Simulation summary

| Crystal | Space group | Case | Functional | Remark | Result |
|---|---|---|---|---|---|
| orthorhombic SiP₂ | Pbam | neutral vacant Si site (Va_Si) (site 1 of 2), cell size N_atoms = 48 | HSE | doubtful: the moment doesn't fit the electron count, so bands are partly filled on this k-mesh | calculated highest occupied to lowest unoccupied eigenvalue gap 0.000 eV; net spin magnetic moment per cell 1 μ_B; largest single-site spin moment (m_max) 0.188 μ_B |
| trigonal MoWS₃Te | P3m1 | Bi at the S position (Bi_S) (site 6 of 6), 16.7% Bi doping | MS2 | - | calculated highest occupied to lowest unoccupied eigenvalue gap 0.000 eV |
| trigonal Sn₂GeSeTe₂ | P3m1 | Bi at the Te position (Bi_Te) (6-fold site), 25% Bi doping | AM05 | - | calculated highest occupied to lowest unoccupied eigenvalue gap 0.000 eV |
| monoclinic Sc₅YN₆ | P2/m | - | GGA-PBE | - | calculated highest occupied to lowest unoccupied eigenvalue gap 0.000 eV |